Zr2VN2 (#12)
functional: DFT (LDA)
remark: doubtful: it includes the strain energy of another functional's geometry
formation energy: -1.70 eV atom⁻¹

Zr3CoBi (#11)
functional: optB86b-vdW
remark: doubtful: it includes the strain energy of another functional's geometry
formation energy: -0.37 eV atom⁻¹

TiSi6C7 (#44)
functional: DFT-PBEsol
formation energy: -0.20 eV atom⁻¹

Zr4AsS5 (C2/m)
functional: SevenNet-0 (machine-learned potential)
formation energy: -1.46 eV atom⁻¹

Nb2VC2 (#12)
functional: optB88-vdW
remark: doubtful: it includes the strain energy of another functional's geometry
formation energy: -0.58 eV atom⁻¹

Sr3Au4Cu2 (#12)
functional: PET-OMat-S (machine-learned potential)
formation energy: -0.58 eV atom⁻¹

LaInZnSe3 (#11)
functional: AM05
remark: doubtful: it includes the strain energy of another functional's geometry
formation energy: -1.06 eV atom⁻¹

Os4Ga (I4/m)
functional: DFT-r2SCAN
formation energy: 0.24 eV atom⁻¹

Ir6Rh6Ti3Al (#42)
functional: DFT (LDA)
remark: doubtful: it includes the strain energy of another functional's geometry
formation energy: -0.64 eV atom⁻¹

ordered Ca2Ir2GaSi0.5Ge0.5 (#107)
functional: DFT-PBEsol
formation energy: -0.68 eV atom⁻¹

Pt3In (#139)
functional: DFT-r2SCAN
formation energy: -0.36 eV atom⁻¹

ordered Ag2Te0.5Se0.5S2 (#8)
functional: WC
remark: doubtful: it includes the strain energy of another functional's geometry
formation energy: -0.05 eV atom⁻¹

Y5SnSe4 (I4/m)
functional: DFT-r2SCAN
formation energy: -1.83 eV atom⁻¹

Mo3VSe7Te (#8)
functional: PET-OMat-S (machine-learned potential)
remark: doubtful: it includes the strain energy of another functional's geometry
formation energy: -0.62 eV atom⁻¹

Mg4Pb4TeS3Se4 (P1)
functional: DFT-r2SCAN
formation energy: -1.00 eV atom⁻¹

ordered W0.5Mo0.5Te2 (#35), ultrathin sheet, 1 monolayer
functional: rVV10
formation energy: 0.03 eV atom⁻¹

CoCuAl (#11)
functional: r²SCAN+rVV10
remark: doubtful: it includes the strain energy of another functional's geometry
formation energy: -0.16 eV atom⁻¹

Ta3V3Rh2 (#155)
functional: rMS-RPBEl
remark: doubtful: it includes the strain energy of another functional's geometry
formation energy: -0.35 eV atom⁻¹

Co4Pd (P-3m1)
functional: PET-OMat-S (machine-learned potential)
formation energy: 0.06 eV atom⁻¹

ordered Cd0.8Zn0.2Te (#82)
functional: DFT-PBEsol
formation energy: -0.38 eV atom⁻¹

Hf3RuCu2 (P4/mmm)
functional: PET-OMAD-S (machine-learned potential)
formation energy: -0.32 eV atom⁻¹

SrCaYAgSe4 (P2/m)
functional: DFT-PBEsol
formation energy: -1.58 eV atom⁻¹

Li2IrI6 (#162)
functional: LAK
remark: doubtful: it includes the strain energy of another functional's geometry
formation energy: -0.82 eV atom⁻¹

InSbS (#8)
functional: SevenNet-l3i5+D3(BJ) (machine-learned potential)
formation energy: -0.34 eV atom⁻¹

ZnInGeAs3 (#8)
functional: MACE-MPA-0 (machine-learned potential)
formation energy: -0.17 eV atom⁻¹

Ta5Nb2Ni6 (#166)
functional: DFT-r2SCAN
formation energy: -0.26 eV atom⁻¹

ordered Cd0.2Zn0.8Se0.8Te0.2 (#160)
functional: PET-MAD-S 1.6 (machine-learned potential)
formation energy: -0.76 eV atom⁻¹

Cs2MgSnS4 (#121)
functional: MACE-MPA-0 (machine-learned potential)
formation energy: -1.01 eV atom⁻¹

RhNbSe2Te2 (Pm)
functional: HSE06+D3(BJ)
remark: doubtful: it includes the strain energy of another functional's geometry
formation energy: -0.65 eV atom⁻¹

Sc4PdAg3 (#123)
functional: DFT-HSE06
remark: doubtful: it includes the strain energy of another functional's geometry
formation energy: -0.47 eV atom⁻¹

ordered Hg0.25Cd0.75S (#38)
functional: WC
formation energy: -0.63 eV atom⁻¹

Ca3PCl3 perovskite
functional: vdW-DF2
formation energy: -2.41 eV atom⁻¹